Calculated properties

Calculations on CoMoN₂ (P6₃mc, no. 186) with r²SCAN yield a lattice parameter along the a axis of 2.888 Å, a unit cell dimension c of 11.39 Å, a ρ of 7.383 g/cm^3 and a mean nearest-neighbour (NN) spacing of 1.976 Å.